InAlPSb (112̄0) surface [P3m1, no. 156], 6.5 Å film; DFT-PBE; E_surf 0.49 J m-2
Ba3GaN3, (0001) film, about 8 Å thick (on the ordered crystal's own axes), with Sc for the outermost Ga; DFT-PBE; conduction band minimum below the vacuum level 1.97 eV
GeSi₃ (100) surface [C2, no. 5], 6.7 Å film, hydrogen-capped; DFT-PBE; conduction band minimum below the vacuum level 3.74 eV
TaNbAs2O10 [P4mm]; r²SCANh (remark: doubtful: it includes the strain energy of another functional's geometry); NbAsO₅–TaAsO₅ mixing energy (P4/nmm endmembers as reference) 0.277 meV atom⁻¹
YIn₂GaN₄ [Cm, no. 8]; SevenNet-l3i5 (machine-learned potential); heat of formation -0.40 eV/atom
HfZrO4 [P-4m2]; DFT (LDA); calculated max. energy gap near E_F 4.150 eV; calculated electronic gap between occupied and empty levels 4.150 eV
Hf₂P₃I₃ [Pm, no. 6], sheet, 1 layer; PBE+D3(BJ); distance between the outermost atomic planes 6.552 Å
TiZrCN [R3m], Sn substituting for Ti, 14.3% Sn; DFT (r2SCAN); cell length a 3.195 Å; cell parameter along the c axis 15.56 Å; average distance from the dopant site to its 6 nearest neighbors 2.261 Å; relative change in volume per atom 2.025 %
Ag₂CoSn [P4/nmm, no. 129]; DFT-PBEsol; heat of formation 0.06 eV/atom
InBNP (112̄0) surface [R3m, no. 160], 6.8 Å film; hybrid DFT (HSE06); conduction band minimum below the vacuum level 4.09 eV
delafossite CuAlO2 [R-3m], Zn substituting for Al, under +0.8% of biaxial strain in the (0001) plane, 1 in 7; DFT-PBEsol (remark: doubtful); cell spin magnetic moment 1 μB
hcp nickel (0001) surface [P6₃/mmc, no. 194], 4.0 Å film; DFT-PBEsol; E_surf 2.21 J m-2; vs expt.: Ni (Fm-3m): mean surface energy 1.86 J/m² (in ultra high vacuum or helium)
2H-plumbous iodide, sheet, 3 layers; PBE0@PBE; conduction band minimum below the vacuum level 3.35 eV
Ga₃SbAs₂ [P3m1, no. 156]; DFT-PBE; cell length a 4.179 Å; cell parameter along the c axis 10.24 Å
ZrTiSi₂ [Pmc2₁, no. 26], neutral zirconium-on-titanium antisite defect (Zr(Ti)), 32-atom cell; DFT (r2SCAN); D(E) averaged from about 0.4 eV below to about 0.4 eV above E_F 0.334 states/eV per atom
anatase-type zirconium(IV) oxide [I4₁/amd, no. 141], neutral oxygen monovacancy (V(O)), 30-atom cell, O-rich; revPBE (remark: doubtful: it includes the strain energy of another functional's geometry); energy of formation 6.18 eV